We ran r²SCAN+rVV10 on a free-standing ZrO2 slab (parent phase: monoclinic P21/c, orientation: (111), cation layers: 3) (49 Å² surface cell, 4 × (one O swapped for 2 F) on each of the top and bottom faces) (remark: not checked against measurements) and found that its surface formation energy (mean of both faces, relative to the crystal and free HF and H2O at 0 K) is -0.8 J m⁻², its E − E_ref (ref.: bulk monoclinic P21/c with isolated HF and H2O at 0 K) is -429.5 meV per cation, its reaction energy relative to the bare film per O replaced by 2 F, consuming HF and releasing H2O (negative if favorable) is -1.832 eV, its absolute difference in E_vac between the top and bottom surfaces is 0.00 eV and its ionization potential change ΔI compared with the bare slab (bulk valence band top to vacuum level, both faces averaged) is 2.37 eV. When a free-standing (110) film of 8 cation layers cut from polar orthorhombic (Pca21) HfO2 (polar axis c, bare) is calculated with r²SCAN on r²SCAN+rVV10 geometries (remark: not checked against measurements), the surface formation energy (mean of both faces) is 1.8 J m⁻², the excess energy over the monoclinic bulk crystal (space group P21/c) is 580.5 meV per cation, the parent-crystal ΔE vs. bulk monoclinic (P21/c) is 61.7 meV per cation and the absolute difference in E_vac between the top and bottom surfaces is 0.00 eV. When a free-standing (-101) film of 8 cation layers cut from monoclinic (P21/c) Hf0.5Zr0.5O2 (Hf and Zr in alternate planes, with 3 HF taken up on each face per 35 Å² cell) is calculated with LDA on r²SCAN+rVV10 geometries (remark: not checked against measurements), the surface formation energy (mean of both faces, relative to the crystal and free HF at 0 K) is -1.2 J m⁻², the E − E_ref (ref.: bulk monoclinic P21/c with isolated HF at 0 K) is -323.3 meV per cation and the average adsorption energy E_ads per HF molecule, referenced to the clean slab (negative if favourable) is -2.012 eV.